Crystal	Space group	Case	Theory	Remark	Surface energy σ [J/m²]
(001) Ti3V2N4 surface	C2/m, #12	slab thickness = 6.2 Å	DFT-r2SCAN	-	2.51
(110) TiPt2Cu surface	P4/mmm, #123	slab thickness = 4.6 Å	DFT-HSE06	doubtful: it includes the strain energy of another functional's geometry	1.54
(110) Sc4PdGa3 surface	P4/mmm, #123	slab thickness = 9.4 Å	DFT-HSE06	doubtful: it includes the strain energy of another functional's geometry	1.28
(11-20) NaIrS2 surface	P-3m1, #164	slab thickness = 5.4 Å	DFT-r2SCAN	-	1.25
(11-20) Sc3HfSn2C2 surface	P3m1, #156	slab thickness = 5.0 Å	HISS	doubtful: it includes the strain energy of another functional's geometry	1.85
(001) IrBiO4 surface	P2_1/c, #14	slab thickness = 7.3 Å	DFT-HSE06	doubtful: it includes the strain energy of another functional's geometry	0.71
(110) Sc3VRu4 surface	P4/mmm, #123	slab thickness = 6.6 Å	r2SCAN+SOC	doubtful: it includes the strain energy of another functional's geometry	2.24
rutile WO2	P42/mnm	(101) surface, 9.4 Å film	DFT-HSE06	doubtful: it includes the strain energy of another functional's geometry	0.82
(100) MgCu2SiSe4 surface	I-42m, #121	slab thickness = 8.5 Å	DFT-r2SCAN	doubtful: the cells may differ in a second way, such as a distortion that only some of them made, so their differences needn't come from the stated change	0.88
(110) TiRhCu surface	I4mm, #107	slab thickness = 6.7 Å	vdW-DF3-opt2	doubtful: it includes the strain energy of another functional's geometry	2.03
(100) YRhAu2 surface	I-4m2, #119	slab thickness = 10.4 Å	DFT-r2SCAN	-	1.42
Pt3Ni5	P4/mmm	(110) surface, 5.6 Å film	DFT-r2SCAN	-	2.31
(100) DyNi2Ge2 surface	I4/mmm, #139	slab thickness = 4.0 Å	DFT-PBEsol	-	1.50
(10-11) GeSb2Se2Te2 surface	R-3m, #166	slab thickness = 7.1 Å	DFT-PBEsol	-	0.30
Pt2Ni3Al5	P4/mmm	(110) surface, 8.3 Å film	HISS	doubtful: it includes the strain energy of another functional's geometry	1.52
(010) PdSeI2 surface	P-1, #2	slab thickness = 12.8 Å	SCAN+rVV10	doubtful: it includes the strain energy of another functional's geometry	0.53
(100) MgZnO2 surface	P4/nmm, #129	slab thickness = 7.5 Å	DFT (LDA)	doubtful: it includes the strain energy of another functional's geometry	2.21
(100) CaAu2Al surface	Pnma, #62	slab thickness = 11.2 Å	vdW-DF2	doubtful: it includes the strain energy of another functional's geometry	0.82
(010) Cu2GeO3 surface	Cc, #9	slab thickness = 10.6 Å	vdW-DF2	doubtful: it includes the strain energy of another functional's geometry	0.79
EuCo2P2	I4/mmm	(101) surface, 10.6 Å film	DFT-PBEsol	-	1.47
(110) yttrium tantalate surface	Pmn2_1, #31	slab thickness = 9.7 Å	DFT-PBEsol	doubtful: the cells may differ in a second way, such as a distortion that only some of them made, so their differences needn't come from the stated change	0.59
(010) TaMn2Co3 surface	Cmmm, #65	slab thickness = 12.3 Å	DFT-PBEsol	-	2.58
Ti2CoGa3	P63/mmc	(10-10) surface, 8.7 Å film	DFT-HSE06	doubtful: it includes the strain energy of another functional's geometry	1.54
(110) MoMn2Al surface	P4/mmm, #123	slab thickness = 6.2 Å	vdW-DF-C09	doubtful: it includes the strain energy of another functional's geometry	2.86
(110) Ta4Rh surface	I4/m, #87	slab thickness = 10.1 Å	DFT-r2SCAN	-	3.53
(100) SrLaAgSe3 surface	P2_1/m, #11	slab thickness = 22.9 Å	DFT-PBEsol	-	0.72
(101) CeRuAsO surface	P4/nmm, #129	slab thickness = 7.2 Å	PET-OMat-S (machine-learned potential)	-	1.36
(11-20) MgCd4Te5 surface	R3m, #160	slab thickness = 4.6 Å	DFT-PBEsol	-	0.25
(010) SrMg5Pd2 surface	Immm, #71	slab thickness = 8.2 Å	SevenNet-0 (machine-learned potential)	-	0.52
(11-20) InAlSe2 surface	R3m, #160	slab thickness = 5.6 Å	PET-OMat-S (machine-learned potential)	-	0.22
CaO2	Pna21	(010) surface, 3.6 Å film	DFT-r2SCAN	-	1.05
(11-20) YNi4GaAl2 surface	R-3m, #166	slab thickness = 4.0 Å	SevenNet-l3i5 (machine-learned potential)	-	1.26